DFT results

compound, system, theory, remark, result
an uncharged 180° domain wall in an SnS-type monolayer of SnTe, "at +2% strain along the armchair axis with the other axis held, started between two rows, two walls per 10 cells", r²SCAN+rVV10, "not checked against measurements; the wall may be at a saddle, and functionals differ widely", wall energy (negative if stripes are preferred) 30.63 meV/Å; wall width (from the steepest gradient between rows) 12.00 Å; peak polar displacement between the walls as a share of the uniform layer's 0.91
an uncharged 180° domain wall in an SnS-type monolayer of GeSe, "started between two rows, two walls per 10 cells", DFT-PBEsol, "not checked against measurements; the walls overlap; the wall may be at a saddle, and functionals differ widely", wall energy (negative if stripes are preferred) 31.00 meV/Å; peak polar displacement between the walls as a share of the uniform layer's 0.85
an uncharged 180° domain wall in an NbOI2-type monolayer of NbOI2, "at +2% strain along the metal-oxygen chain axis with the other axis held, started between two pairs of chains, two walls per 2 cells", DFT (LDA), "not checked against measurements; the wall may be at a saddle, and functionals differ widely", wall energy (negative if stripes are preferred) -0.06 meV/Å; peak polar displacement between the walls as a share of the uniform layer's 0.99
uncharged 180° domain wall in an NbOI2-type monolayer of NbOCl2, "at +2% strain along the metal-oxygen chain axis with the other axis held, started within a pair of chains, two walls per 2 cells", DFT-PBEsol, "not checked against measurements; the wall may be at a saddle, and functionals differ widely", wall energy (negative if stripes are preferred) 1.48 meV/Å; peak polar displacement between the walls as a share of the uniform layer's 0.98
uncharged 180° domain wall in an SnS-type monolayer of SnSe, "started on a row with an upper metal, two walls per 10 cells", r²SCAN+rVV10, "not checked against measurements; the wall may be at a saddle, and functionals differ widely", wall energy (negative if stripes are preferred) 46.54 meV/Å; wall width (from the steepest gradient between rows) 8.0 Å; peak polar displacement between the walls as a share of the uniform layer's 0.98
uncharged 180° domain wall in an NbOI2-type monolayer of NbOBr2, "started within a pair of chains, two walls per 2 cells", r²SCAN+rVV10, "not checked against measurements; the wall may be at a saddle, and functionals differ widely", wall energy (negative if stripes are preferred) 0.92 meV/Å; peak polar displacement between the walls as a share of the uniform layer's 0.96
uncharged 180° domain wall in a CuInP2S6-type monolayer of CuInP2S6, "at +2% biaxial strain, started between two rows of mobile ions, two walls per 4 cells", DFT-PBEsol, "not checked against measurements; the wall may be at a saddle, and functionals differ widely", wall energy (negative if stripes are preferred) -11.45 meV/Å; wall width (from the steepest gradient between rows) 5.3 Å; peak polar displacement between the walls as a share of the uniform layer's 1.02